First-principles data

Compound & System & Theory & Remark & Reaction energy for initial slab + free projectile → relaxed slab + outgoing species at rest [eV] \\
\hline
Br-terminated Si(100)-(2×1) (one Br per dimer atom) & one impact of a neutral 50 eV Ar atom, incident along the normal, aimed at a point 0.1 Å from the highest atom, which is Br, on a line that passes 0.10 Å from Br 2.1 Å above the top and 0.70 Å from Si at the top, slab at 0 K & RPBE on r²SCAN geometries & not checked against measurements; one trajectory, not a mean & 6.33 \\
rearranged form of amorphous SiO2 with F & one impact of a neutral 35 eV Ar atom, incident along the normal, on a line that passes 0.56 Å from F 1.4 Å below the top and 0.92 Å from Si 2.3 Å below the top, slab at 0 K & PBEsol on r²SCAN geometries & not checked against measurements; one trajectory, not a mean; a learned potential made the glass & 9.60 \\
m-HfO$_2$($\bar{1}$11) fluorinated to 18.3 F atoms/nm² & one impact of a neutral 25 eV Ar atom, incident along the normal, on a line that passes 1.14 Å from F 1.0 Å above the top and 1.30 Å from Hf 0.5 Å below the top, slab at 0 K & r²SCAN+rVV10 on r²SCAN geometries & not checked against measurements; one trajectory, not a mean; too near zero to tell its sign & 0.02 \\